DFT results

We ran r2SCAN on YRhGa2 in Cmcm and found that its reflectance (450 nm) is 47 %, its reflectance (550 nm) is 50 %, its reflectance (633 nm) is 56 % and its reflectance (650 nm) is 55 %.